| Compound | System | Method | Remark | Result |
|---|---|---|---|---|
| rearranged form of fluorinated β-Ga2O3(010), with terminal F and bridging F, after replacing 1.5 O per nm² by 2 F each | 1.37 nm² slab cell | r2SCAN+rVV10 | - | ⟨q_Bader⟩, added F, CN_Ga = 2 -0.76 e; average F–Ga distance for added F with 2 bonded Ga neighbours 1.914 Å |
| hydroxylated monoclinic HfO2(001), with 7.6 bridging OH per nm², after replacing 7.6 OH per nm² by F | 1.05 nm² cell | r2SCAN+rVV10 | - | ⟨q_Bader⟩, added F, CN_Hf = 2 -0.76 e; average F–Hf distance for added F with 2 bonded Hf neighbours 2.119 Å |
| O-adsorbed Al(100) (θ = 12.6 O/nm², initially adsorbate-free surface) | 1.27 nm² slab cell | r2SCAN+rVV10 | a rebuilt layer, which a real surface needn't reach | ⟨q_Bader⟩, added O, CN_Al = 3 -1.75 e; average O–Al distance for added O with 3 bonded Al neighbours 1.843 Å |
| initially bare monoclinic ZrO2(-111), after adsorbing 10.5 HBr per nm² | 1.33 nm² cell | r2SCAN+rVV10 | a rebuilt layer, which a real surface needn't reach | ⟨q_Bader⟩, added H, CN_O = 1 0.62 e; average H–O distance for added H with 1 bonded O neighbours 0.978 Å |
| initially bare Cu(110), after adsorbing 2.8 Br per nm² | 0.72 nm² cell | r2SCAN+rVV10 | - | ⟨q_Bader⟩, added Br, CN_Cu = 2 -0.46 e; average Br–Cu distance for added Br with 2 bonded Cu neighbours 2.363 Å |
| hydroxylated α-Al2O3(0001), with 15.3 bridging OH per nm², after adsorbing 4.4 HF per nm² | 1.37 nm² cell | r2SCAN+rVV10 | a rebuilt layer, which a real surface needn't reach | ⟨q_Bader⟩, added F, CN_Al = 2 -0.91 e; average F–Al distance for added F with 2 bonded Al neighbours 1.845 Å |
| F-adsorbed GaN(10-10) (θ = 2.0 F/nm², initially adsorbate-free surface) | 0.99 nm² slab cell | r2SCAN+rVV10 | - | ⟨q_Bader⟩, added F, CN_Ga = 1 -0.74 e; average F–Ga distance for added F with 1 bonded Ga neighbours 1.755 Å |
| bixbyite Y2O3(111) with 3.1 bridging OH nm⁻², after Cl substitution of 2.1 OH nm⁻² | 1.94 nm² slab cell | r2SCAN+rVV10 | - | ⟨q_Bader⟩, added Cl, CN_Y = 3 -0.81 e; average Cl–Y distance for added Cl with 3 bonded Y neighbours 2.894 Å |
| a rearranged form of amorphous SiO2 with OH, after adsorbing 2.8 HCl per nm² | 1.45 nm² cell | r2SCAN+rVV10 | a rebuilt layer, which a real surface needn't reach; one patch of a glass that a learned potential made | ⟨q_Bader⟩, added H, CN_O = 1 0.66 e; average H–O distance for added H with 1 bonded O neighbours 1.003 Å |
| H-adsorbed Mo(110) (θ = 4.8 H/nm², initially adsorbate-free surface) | 0.84 nm² slab cell | r2SCAN+rVV10 | - | ⟨q_Bader⟩, added H, CN_Mo = 3 -0.50 e; average H–Mo distance for added H with 3 bonded Mo neighbours 1.990 Å |
| initially bare wurtzite ZnO(10-10), after replacing 3.0 O per nm² by 2 Cl each | 1.34 nm² cell | r2SCAN+rVV10 | a rebuilt layer, which a real surface needn't reach | ⟨q_Bader⟩, added Cl, CN_Zn = 2 -0.60 e; average Cl–Zn distance for added Cl with 2 bonded Zn neighbours 2.302 Å |
| fluorinated (111) surface of bixbyite In2O3 with 3.4 bridging F atoms per nm², following adsorption of 4.5 HF per nm² | 1.78 nm² slab cell | r2SCAN+rVV10 | a rebuilt layer, which a real surface needn't reach | ⟨q_Bader⟩, added H, CN_O = 1 0.64 e; average H–O distance for added H with 1 bonded O neighbours 0.983 Å |
| Cl-adsorbed Ni(111) (θ = 1.6 Cl/nm², initially adsorbate-free surface) | 0.62 nm² slab cell | r2SCAN+rVV10 | - | average Bader partial charge on added Cl in an fcc hollow with 3-fold Ni coordination -0.52 e; avg. Cl-Ni bond length (fcc hollow, added Cl bonded to 3 Ni) 2.306 Å |
| F/diamond(100), coverage 15.8 F nm⁻², adsorbed on the clean 2×1 reconstruction with symmetric dimers | 1.01 nm² slab cell | r2SCAN+rVV10 | r2SCAN+rVV10's magnetism here may be an artefact | ⟨q_Bader⟩, added F, CN_C = 1 -0.65 e; average F–C distance for added F with 1 bonded C neighbours 1.347 Å |
| F-adsorbed InP(110) (θ = 10.9 F/nm², initially adsorbate-free surface) | 1.47 nm² slab cell | r2SCAN+rVV10 | a rebuilt layer, which a real surface needn't reach | ⟨q_Bader⟩, added F, CN_P = 1 -0.82 e; average F–P distance for added F with 1 bonded P neighbours 1.575 Å |
| a-Si3N4 with mixed NH2/NH termination (restructured, HCl uptake of 0.9 molecules nm⁻²) | 1.16 nm² slab cell | r2SCAN+rVV10 | a rebuilt layer, which a real surface needn't reach; one patch of a glass that a learned potential made | ⟨q_Bader⟩, added Cl, CN_Si = 1 -0.81 e; average Cl–Si distance for added Cl with 1 bonded Si neighbours 2.085 Å |
| AlN(10-10), with one NH2 on each top Al and one H on each top N, after adsorbing 6.5 HCl per nm² | 0.93 nm² slab cell | r2SCAN+rVV10 | - | mean Bader charge (added Cl held by hydrogen bonds alone) -0.79 e |
| Cl-adsorbed Ru(0001) (θ = 15.9 Cl/nm², initially adsorbate-free surface) | 0.76 nm² slab cell | r2SCAN+rVV10 | a rebuilt layer, which a real surface needn't reach | ⟨q_Bader⟩, added Cl, CN_Ru = 1 -0.37 e; average Cl–Ru distance for added Cl with 1 bonded Ru neighbours 2.258 Å |
| 4H-SiC(0001), with one H on each top Si atom, after adsorbing 4.1 HF per nm² | 0.98 nm² cell | r2SCAN+rVV10 | a rebuilt layer, which a real surface needn't reach; on the hexagonally stacked one of this polytype's two terraces | ⟨q_Bader⟩, added F, CN_Si = 1 -0.87 e; average F–Si distance for added F with 1 bonded Si neighbours 1.587 Å |
| rearranged form of bare C54-TiSi2(001), after adsorbing 11.5 H per nm² | 1.57 nm² slab cell | r2SCAN+rVV10 | a rebuilt layer, which a real surface needn't reach | mean Bader charge (added H bonded to 1 Si and 1 Ti) -0.67 e; mean H-Ti bond length (added H bonded to 1 Si and 1 Ti) 1.915 Å; mean H-Si bond length (added H bonded to 1 Si and 1 Ti) 1.623 Å |
| Br-substituted hydroxylated hexagonal La2O3(0001) (rearranged OH termination, 5.0 OH replaced per nm²) | 1.20 nm² slab cell | r2SCAN+rVV10 | a rebuilt layer, which a real surface needn't reach | ⟨q_Bader⟩, added Br, CN_La = 3 -0.71 e; average Br–La distance for added Br with 3 bonded La neighbours 3.141 Å |
| F-adsorbed TiN(100) (θ = 2.8 F/nm², initially adsorbate-free surface) | 0.71 nm² slab cell | r2SCAN+rVV10 | - | ⟨q_Bader⟩, added F, CN_Ti = 1 -0.67 e; average F–Ti distance for added F with 1 bonded Ti neighbours 1.794 Å |
| Cl-adsorbed Ag(100) (θ = 3.0 Cl/nm², initially adsorbate-free surface) | 1.33 nm² slab cell | r2SCAN+rVV10 | - | ⟨q_Bader⟩, added Cl, CN_Ag = 4 -0.55 e; average Cl–Ag distance for added Cl with 4 bonded Ag neighbours 2.714 Å |
| HCl-adsorbed Ge(100) (θ = 1.6 HCl/nm², clean starting surface: p(2×2), buckled dimers) | 1.28 nm² slab cell | r2SCAN+rVV10 | - | ⟨q_Bader⟩, added Cl, CN_Ge = 1 -0.56 e; average Cl–Ge distance for added Cl with 1 bonded Ge neighbours 2.185 Å |